Simulation summary

According to HSE06, an Al vacancy near the interface of a SiO₂ layer on the polar faces of Al₀.₂₅Ga₀.₇₅N (1.4-Å depth in Al₀.₂₅Ga₀.₇₅N relative to interface 2, (0001̄) (N-polar) Al₀.₂₅Ga₀.₇₅N face adjoining SiO₂, bonded to 4 N atoms) (remark: one site in one model; the defect moves or rebonds away from this site; includes a wider rearrangement of the stack; this method missed its lab check) has a thermodynamic charge-state transition energy (0/-1) measured from the valence band top of amorphous SiO₂ of 2.77 eV and a (0/-1) charge transition level below the CBM of amorphous SiO₂ of 4.70 eV.